DFT results

When CrWN2 (Cm, No. 8) (-0.75% biaxial strain in the (001) plane) is calculated with TM, the magnetization M is 0.00 Bohr magnetons per atom.